| compound | symmetry | functional | remark | mixing energy relative to LiZnPTe4 and LiZnPSe4 in the I-4 structure [meV/atom] |
|---|---|---|---|---|
| ZnLiPTe2Se2 | C2, No. 5 | r2SCAN | doubtful: it includes the strain energy of another functional's geometry | 6.991 |